Simulation summary

According to HSE06+BSE, orthorhombic La2 O4 Se1 Te1 Y2 [Amm2] (remark: doubtful) has a binding energy of the lowest direct exciton of 0.381 eV. According to rev-vdW-DF2, monoclinic InSe [C2/m] (+2.25% shear strain between [010] and [100]) has an energy relative to the unstrained cell of 0.952 meV/atom and a shear stress of 0.503 GPa. At the GW (G0W0 from r²SCAN) level, spinel MgIn$_2$Se$_4$ shows a calculated smallest direct gap of 1.961 eV. According to HSE06 hybrid DFT, rhombohedral Bi1 Fe1 Na1 O6 Ti1 [R3] has a volume of 11.6 Å³ per atom. According to HSE06 hybrid DFT, monoclinic Li$_2$MgI$_4$ (lithium magnesium iodide) [C2/m] has a mean distance from the Mg site to its 6 nearest neighbours of 2.952 Å. At the WC level, orthorhombic V-Mo compound VMo [Cmmm] shows a calculated band gap of 0.00 eV. According to MACE-MPA-0 (machine-learned potential), tetragonal Ag$_3$InAl$_2$Se$_6$ (silver indium aluminum selenide) [I$\bar{4}$] has a shear modulus (Hill average) of 14.51 GPa, a Young's modulus (Hill average) of 39.46 GPa, an elastic constant C11 of 63.11 GPa, an elastic constant C12 of 42.37 GPa, an elastic constant C13 of 40.53 GPa and an elastic constant C33 of 52.87 GPa. In the lab, unstrained C2 Ge1 Ti3 (312 MAX phase, P63/mmc) shows a density of 5.6 g/cm³. In the lab, unstrained C2 Ge1 Ti3 (P63/mmc) shows a = 3.07, c = 17.76 Å. At the r2SCAN meta-GGA level, hexagonal C2 Ge1 Ti3 [P6$_3$/mmc] (-1.6% biaxial strain in the (0001) plane) shows a lattice constant a of 3.041 Å, a lattice constant c of 17.96 Å, a density of 5.547 g/cm³, a mean distance to the nearest neighbour of 2.200 Å, a shortest distance from C to its first shell of neighbours of 2.071 Å and a longest distance from C to its first shell of neighbours of 2.178 Å.